Calculated properties

Crystal & Space group & Functional & Result \\
\hline
monoclinic Li2Ni3O5 (lithium nickel oxide) & C2/m & r2SCAN+U & formation enthalpy -1.44 eV per atom \\
WF3 & Im-3 & r2SCAN+U & cell volume per atom 15.6 Å³ per atom \\